Simulation summary

Q: What does r2SCAN+rVV10 give for rock salt-type AlN:Be,Ti (16.7% Be, 16.7% Ti, relative to all cations) (fully relaxed, single Al$_{32}$Be$_8$Ti$_8$N$_{48}$ SQS)?
A: The effective coordination number of nitrogen is 5.4 and the average bond distance of N to its bonded neighbors is 1.990 Å.

Q: What does r2SCAN+rVV10 give for Li-Nb co-doped h-BN-like GaN (4.17% Li, 4.17% Nb of cation sites), constrained to be planar (fully relaxed, single Ga$_{44}$Li$_2$Nb$_2$N$_{48}$ SQS)?
A: The effective coordination number of nitrogen is 3.6 and the average bond distance of N to its bonded neighbors is 1.945 Å.

Task: estimate the r2SCAN+rVV10 result for Mg-Sn co-doped h-BN-like GaN (8.33% Mg, 8.33% Sn of cation sites), constrained to be planar (fully relaxed, single Ga$_{40}$Mg$_4$Sn$_4$N$_{48}$ SQS).
Answer: effective coordination number of nitrogen 3.7 and average bond distance of N to its bonded neighbors 1.968 Å

Q: What does r2SCAN+rVV10 give for halite-structured Al$_{0.67}$Sc$_{0.33}$N with a cation-site Si occupancy of 8.33% and an anion-site C occupancy of 8.33% (fully relaxed, single Al$_{28}$Sc$_{16}$Si$_4$C$_4$N$_{44}$ SQS)?
A: The effective coordination number of nitrogen is 5.5, the average bond distance of N to its bonded neighbors is 2.075 Å, the effective coordination number of carbon is 4.7 and the average bond distance of C to its bonded neighbors is 2.058 Å.